Computed values

crystal & case & method & remark & result \\
\hline
RhAl(110)/FE-ZrO$_{2}$(001) (Pca2_1)/RhAl(110) junction at zero bias (short circuit) & 8 cation planes thick, CsCl-type RhAl strained to fit the film, abrupt single-domain model, polarization counted from cubic fluorite, polarized from bottom to top, with one O moved from the film's outermost layer into the electrode at the bottom interface, one per 80 Å², neutral cell & r2SCAN+rVV10 & not checked against measurements; the moved atom left the layer that it was put in & distance between the vacant site and its nearest Zr neighbour in the relaxed structure 2.21 Å; distance between the vacant site and its nearest Rh neighbour in the relaxed structure 2.83 Å; distance between the vacant site and its nearest O neighbour in the relaxed structure 2.15 Å; distance between the vacant site and its nearest Al neighbour in the relaxed structure 1.74 Å; post-relaxation distance between the moved O and the closest Rh 2.15 Å; distance from the moved O to the nearest O (after relaxation) 2.53 Å \\
short-circuited TiN(111)/Hf$_{0.5}$Zr$_{0.5}$O$_{2}$(001)/TiN(111) capacitor with a polar Pca2_1 film and Ti-terminated electrodes & 8 cation planes thick, ordered alloy, rock-salt TiN strained to fit the film, abrupt single-domain model, polarization counted from cubic fluorite, polarized from bottom to top, with one O moved from the film's outermost layer into the electrode at the top interface, one per 79 Å², neutral cell & r2SCAN+rVV10 & not checked against measurements; an electrode reconstructed; the defect may be spread over several sites; the film became distorted at an interface & distance between the vacant site and its nearest Zr neighbour in the relaxed structure 2.03 Å; distance between the vacant site and its nearest O neighbour in the relaxed structure 2.34 Å; distance between the vacant site and its nearest Hf neighbour in the relaxed structure 1.87 Å; post-relaxation distance between the moved O and the closest Ti 2.13 Å; distance from the moved O to the nearest O (after relaxation) 2.94 Å; post-relaxation distance between the moved O and the closest N 2.98 Å \\